First-principles data

crystal  space group  method  result
Fe5Co2Ni  P4/mmm  r2SCAN  G-modulus 104 GPa; tensile modulus 265 GPa
Ba$_{3}$Y$_{2}$ScTi$_{3}$N$_{9}$  C2/c  HSEsol  calculated band gap 2.34 eV